PBEsol gives S migration along the Σ9 (114)[1$\bar{1}$0] symmetric tilt GB of bcc Mo (remark: the same calculation in r2SCAN missed its lab check) a migration barrier of the pair of substitutional S and a vacancy on Mo sites (along [1-10]) of 1.09 eV, a migration barrier of the pair of substitutional S and a vacancy on Mo sites (along [22-1]) of 2.01 eV and a migration barrier of the S interstitial or interstitialcy (along [1-10]) of 1.28 eV.